Compound; Symmetry; Functional; Result
Cl1 O4 Ru1 Sr1; P-1, #2; r²SCAN; "electron density of states mass 5.7 m_e; effective density of conduction states at 300 K 3.5e+20 per cm³; distance to the next conduction band of its spin 0.02 eV; distance to the conduction bottom of the other spin 0.24 eV; hole mass 8.5 m_e; hole density of states mass 6.3 m_e"
Na2AgAsO4; Pmn21; r²SCAN; "electron density of states mass 0.41 m_e; effective density of conduction states at 300 K 6.7e+18 per cm³; distance to the next conduction band 2.53 eV; hole mass 4.7 m_e; hole density of states mass 9.9 m_e; effective density of valence states at 300 K 7.8e+20 per cm³"
Dy4 O4 Se3; Amm2, #38; r²SCAN; "electron density of states mass 0.76 m_e; effective density of conduction states at 300 K 1.7e+19 per cm³; distance to the next conduction band 1.38 eV; hole mass 0.64 m_e; hole density of states mass 0.92 m_e; effective density of valence states at 300 K 2.2e+19 per cm³"
Ba1 Cu1 S3 Ti1; Cmcm, #63; r²SCAN; "electron density of states mass 1.6 m_e; effective density of conduction states at 300 K 4.9e+19 per cm³; distance to the next conduction band of its spin 0.28 eV; distance to the conduction bottom of the other spin 0.33 eV; hole mass 3.8 m_e; hole density of states mass 7.3 m_e"
Ba3Mo2O6N2; R-3m; r²SCAN; "electron density of states mass 3.3 m_e; effective density of conduction states at 300 K 1.5e+20 per cm³; distance to the next conduction band 0.27 eV; hole mass 4.8 m_e; hole density of states mass 11 m_e; effective density of valence states at 300 K 9.7e+20 per cm³"
Cs2 Ni1 Te2; Immm, #71; r2SCAN+rVV10; "electron density of states mass 3.0 m_e; effective density of conduction states at 300 K 1.3e+20 per cm³; distance to the next conduction band 1.49 eV; hole mass 2.0 m_e; hole density of states mass 2.5 m_e; effective density of valence states at 300 K 9.7e+19 per cm³"
Cl6 Cs2 K1 Rb3; C2/m, #12; r2SCAN+rVV10; "electron density of states mass 0.43 m_e; effective density of conduction states at 300 K 7e+18 per cm³; distance to the next conduction band 0.64 eV; hole mass 6.3 m_e; hole density of states mass 14 m_e; effective density of valence states at 300 K 1.3e+21 per cm³"
Mg(OH)Cl (magnesium hydroxychloride); P6_3mc, #186; r2SCAN+rVV10; "electron density of states mass 0.41 m_e; effective density of conduction states at 300 K 6.6e+18 per cm³; distance to the next conduction band 1.81 eV; hole mass 2.1 m_e; hole density of states mass 4.6 m_e; effective density of valence states at 300 K 2.4e+20 per cm³"
Tl2MnBr4; P21/m; r2SCAN+U+rVV10; "electron density of states mass 0.92 m_e; effective density of conduction states at 300 K 2.2e+19 per cm³; distance to the next conduction band of its spin 0.11 eV; hole mass 2.2 m_e; hole density of states mass 5.9 m_e; effective density of valence states at 300 K 3.6e+20 per cm³"
K2AuOH; P21/m; r²SCAN; "electron density of states mass 0.84 m_e; effective density of conduction states at 300 K 1.9e+19 per cm³; distance to the next conduction band 0.19 eV; hole mass 1.2 m_e; hole density of states mass 8.4 m_e; effective density of valence states at 300 K 6.1e+20 per cm³"
Cu1 Pa1 Se4 Tl2; P2/m, #10; r2SCAN+rVV10; "electron density of states mass 2.5 m_e; effective density of conduction states at 300 K 1e+20 per cm³; distance to the next conduction band 0.09 eV; hole mass 0.33 m_e; hole density of states mass 0.41 m_e; effective density of valence states at 300 K 6.5e+18 per cm³"
C5H4OS3; P21/c; r2SCAN+rVV10; "electron density of states mass 9.2 m_e; effective density of conduction states at 300 K 7e+20 per cm³; distance to the next conduction band 0.00 eV; hole mass 20 m_e; hole density of states mass 17 m_e; effective density of valence states at 300 K 1.8e+21 per cm³"
C32H30Cu2N6O6; P-1, #2; r2SCAN+rVV10; "electron density of states mass 19 m_e; effective density of conduction states at 300 K 2.1e+21 per cm³; distance to the next conduction band of its spin 0.43 eV; hole density of states mass 16 m_e; effective density of valence states at 300 K 1.6e+21 per cm³; distance to the next valence band of its spin 0.40 eV"
Ca2 Se4 Si1; Ama2, #40; r2SCAN+rVV10; "electron density of states mass 0.53 m_e; effective density of conduction states at 300 K 9.8e+18 per cm³; distance to the next conduction band 0.58 eV; hole mass 1.1 m_e; hole density of states mass 1.2 m_e; effective density of valence states at 300 K 3.4e+19 per cm³"
AgTaO3; Pnma; r²SCAN; "electron density of states mass 1.5 m_e; effective density of conduction states at 300 K 4.8e+19 per cm³; distance to the next conduction band 0.00 eV; hole mass 4.3 m_e; hole density of states mass 15 m_e; effective density of valence states at 300 K 1.4e+21 per cm³"
Rb2PbZr3O8; R3m; r²SCAN; "electron density of states mass 5.1 m_e; effective density of conduction states at 300 K 2.9e+20 per cm³; distance to the next conduction band 0.00 eV; hole mass 3.3 m_e; hole density of states mass 9.0 m_e; effective density of valence states at 300 K 6.7e+20 per cm³"
Nd2O2(CN2) (neodymium dioxymonocyanamide); P-3m1, #164; r²SCAN; "electron density of states mass 1.5 m_e; effective density of conduction states at 300 K 4.4e+19 per cm³; distance to the next conduction band 1.06 eV; hole mass 3.0 m_e; hole density of states mass 7.2 m_e; effective density of valence states at 300 K 4.8e+20 per cm³"
O8 Ti1 V3; P1, #1; r2SCAN+U; "electron density of states mass 2.8 m_e; effective density of conduction states at 300 K 1.2e+20 per cm³; distance to the next conduction band of its spin 0.02 eV; distance to the conduction bottom of the other spin 0.84 eV; hole mass 3.0 m_e; hole density of states mass 3.3 m_e"
B2 calcium oxide; -; r²SCAN; "electron density of states mass 1.4 m_e; effective density of conduction states at 300 K 4e+19 per cm³; distance to the next conduction band 0.00 eV; hole mass 0.80 m_e; hole density of states mass 2.3 m_e; effective density of valence states at 300 K 8.9e+19 per cm³"
O12 Rb2 Te3 Zr1; R-3m, #166; r²SCAN; "electron density of states mass 0.48 m_e; effective density of conduction states at 300 K 8.5e+18 per cm³; distance to the next conduction band 2.85 eV; hole mass 2.9 m_e; hole density of states mass 8.2 m_e; effective density of valence states at 300 K 5.9e+20 per cm³"
C13H11ClN2O2; P-1; r2SCAN+rVV10; "electron density of states mass 13 m_e; effective density of conduction states at 300 K 1.2e+21 per cm³; distance to the next conduction band 0.03 eV; hole mass 7.5 m_e; hole density of states mass 9.4 m_e; effective density of valence states at 300 K 7.3e+20 per cm³"
Cu1 Fr1 S3 Th1; Cmcm, #63; r2SCAN+rVV10; "electron density of states mass 1.1 m_e; effective density of conduction states at 300 K 3e+19 per cm³; distance to the next conduction band 0.17 eV; hole mass 2.1 m_e; hole density of states mass 4.0 m_e; effective density of valence states at 300 K 2e+20 per cm³"
Br6 Cs1 Li2 Tl1; P1, #1; r2SCAN+rVV10; "electron density of states mass 0.97 m_e; effective density of conduction states at 300 K 2.4e+19 per cm³; distance to the next conduction band 3.68 eV; hole mass 3.1 m_e; hole density of states mass 5.0 m_e; effective density of valence states at 300 K 2.8e+20 per cm³"
AuI; P42/ncm; r2SCAN+rVV10; "electron density of states mass 1.3 m_e; effective density of conduction states at 300 K 3.8e+19 per cm³; distance to the next conduction band 0.00 eV; hole mass 0.60 m_e; hole density of states mass 1.2 m_e; effective density of valence states at 300 K 3.2e+19 per cm³"
Ba2LuO3Br; P4/nmm; r²SCAN; "electron density of states mass 0.83 m_e; effective density of conduction states at 300 K 1.9e+19 per cm³; distance to the next conduction band 0.60 eV; hole mass 1.9 m_e; hole density of states mass 4.8 m_e; effective density of valence states at 300 K 2.7e+20 per cm³"
Cs3 Na2 P3 Sn1; Cmce, #64; r2SCAN+rVV10; "electron density of states mass 0.86 m_e; effective density of conduction states at 300 K 2e+19 per cm³; distance to the next conduction band 0.00 eV; hole mass 2.9 m_e; hole density of states mass 5.9 m_e; effective density of valence states at 300 K 3.6e+20 per cm³"
Bi1 P2 S7 Tl2; C2/c, #15; r2SCAN+rVV10; "electron density of states mass 2.1 m_e; effective density of conduction states at 300 K 7.6e+19 per cm³; distance to the next conduction band 0.00 eV; hole mass 2.9 m_e; hole density of states mass 5.1 m_e; effective density of valence states at 300 K 2.9e+20 per cm³"
Ir1 Li3 O6 Sr2; P-1, #2; r²SCAN; "electron density of states mass 17 m_e; effective density of conduction states at 300 K 1.7e+21 per cm³; distance to the next conduction band of its spin 0.03 eV; hole mass 19 m_e; hole density of states mass 16 m_e; effective density of valence states at 300 K 1.6e+21 per cm³"
CsBiO3; R-3; r²SCAN; "electron density of states mass 0.54 m_e; effective density of conduction states at 300 K 9.9e+18 per cm³; distance to the next conduction band 2.04 eV; hole mass 10 m_e; hole density of states mass 25 m_e; effective density of valence states at 300 K 3.1e+21 per cm³"
As1 I6 Mn1 Tl1; P312, #149; r2SCAN+U+rVV10; "electron density of states mass 3.0 m_e; effective density of conduction states at 300 K 1.3e+20 per cm³; distance to the next conduction band of its spin 0.00 eV; hole mass 1.1 m_e; hole density of states mass 2.1 m_e; effective density of valence states at 300 K 7.6e+19 per cm³"
Fr1 Ni1 O9 P3; R32, #155; r2SCAN+U; "electron density of states mass 16 m_e; effective density of conduction states at 300 K 1.6e+21 per cm³; distance to the next conduction band of its spin 0.00 eV; hole mass 15 m_e; hole density of states mass 16 m_e; effective density of valence states at 300 K 1.6e+21 per cm³"
HfO2 (hafnium oxide); Pca2_1, #29; r²SCAN; "electron density of states mass 6.0 m_e; effective density of conduction states at 300 K 3.7e+20 per cm³; distance to the next conduction band 0.00 eV; hole mass 2.2 m_e; hole density of states mass 2.7 m_e; effective density of valence states at 300 K 1.1e+20 per cm³"